Crystal	Space group	Method	ΔHf [eV/atom]
Li2PdSe2	Immm	PBEsol	-0.77